With optPBE-vdW, we obtain for HfPdNiAl in P63mc a reflectance at 589 nm of 43.15 %, a refractive index at 589 nm of 3.413, an extinction coefficient at 589 nm of 2.131, a refractive index at 193 nm of 1.545 and an extinction coefficient at 193 nm of 2.090.
Calculations on Mn3Fe3Ga2 in Pmmm with r2SCAN-L yield a reflectance at 589 nm of 61.76 %, a refractive index at 589 nm of 3.120, an extinction coefficient at 589 nm of 3.958, a refractive index at 193 nm of 1.484 and an extinction coefficient at 193 nm of 1.919.
With DFT-PBEsol, we obtain for Au5AgP in P4/mmm (remark: doubtful: two programs disagree under PBEsol) a reflectance at 589 nm of 66.81 %, an extinction coefficient at 589 nm of 3.784 and a refractive index at 193 nm of 1.239.
Calculations on GeSi5C5Sn in Pmm2 with r2SCAN+rVV10 yield a reflectance at 589 nm of 18.11 %, a refractive index at 589 nm of 2.434, an extinction coefficient at 589 nm of 0.310, a refractive index at 193 nm of 2.691 and an extinction coefficient at 193 nm of 2.312.
With DFT-r2SCAN, we obtain for Lu2Mo2C3 in C2/m a reflectance at 589 nm of 44.98 %, a refractive index at 589 nm of 3.277, an extinction coefficient at 589 nm of 2.352, a refractive index at 193 nm of 2.127 and an extinction coefficient at 193 nm of 2.033.
Calculations on ordered LaAl0.5Ga0.5O3 in R-3 with G0W0+BSE yield a reflectance at 589 nm of 12.60 % and a refractive index at 589 nm of 2.101.
Calculations on Ca2SnBiO6 in R3 with mTASK yield a reflectance at 589 nm of 13.74 %, a refractive index at 589 nm of 2.176, an extinction coefficient at 589 nm of 0.064, a refractive index at 193 nm of 2.111 and an extinction coefficient at 193 nm of 0.613.
Calculations on ordered SrRhGe0.5Si0.5 in P4mm with DFT (LDA) (remark: doubtful: it relaxed to a cell whose proportions differ from the given one's by over 8%) yield a reflectance at 589 nm of 44.97 %, a refractive index at 589 nm of 2.056, an extinction coefficient at 589 nm of 2.368, a refractive index at 193 nm of 1.465 and an extinction coefficient at 193 nm of 1.398.
Calculations on BaMg2Ag4 in I4/mmm with BEEF-vdW yield a reflectance at 589 nm of 70.74 %, a refractive index at 589 nm of 1.351, an extinction coefficient at 589 nm of 3.597, a refractive index at 193 nm of 0.872 and an extinction coefficient at 193 nm of 1.363.
Calculations on SrPbZnSb2 in Cmc21 with DFT-PBEsol yield a reflectance at 589 nm of 56.96 %, a refractive index at 589 nm of 4.577, an extinction coefficient at 589 nm of 3.381, a refractive index at 193 nm of 0.568 and an extinction coefficient at 193 nm of 1.982.
With TASK, we obtain for La2Pt4InPb3 in P-4m2 (on the lattice of La2Pt4InSn3) a reflectance at 589 nm of 47.16 %, a refractive index at 589 nm of 2.464, an extinction coefficient at 589 nm of 2.579, a refractive index at 193 nm of 1.621 and an extinction coefficient at 193 nm of 1.886.
With DFT-PBEsol, we obtain for AgSnTlS3 in Cmcm (+1.6% biaxial strain in the (001) plane) a reflectance at 589 nm of 45.13 %, a refractive index at 589 nm of 4.538, a refractive index at 193 nm of 1.365 and an extinction coefficient at 193 nm of 1.938.